## Cd₃HgTe₄ [P4̄3m]
DFT-r2SCAN results
B_0: 40 GPa

## TiWO₅ [Pmn2₁]
MACE-MPA-0 (machine-learned potential) results
B_0: 147 GPa

## coloradoite (mercuric telluride)
PBE+D3 results
B_0: 39 GPa
experiment: bulk modulus = 42.3 GPa (zincblende)

## cubic silver(I) oxide
MACE-MPA-0 (machine-learned potential) results
B_0: 61 GPa

## PtGeO₃ [Cc]
MACE-MPA-0 (machine-learned potential) results
B_0: 86 GPa

## TlBiSeTe [R3m]
SevenNet-l3i5 (machine-learned potential) results
B_0: 29 GPa

## K₈Se₃S [Pm3̄m]
PET-OMat-S+D3(BJ) (machine-learned potential) results
B_0: 17 GPa

## Ga₄AsP₃ [P4̄3m]
PBE+D3 results
B_0: 78 GPa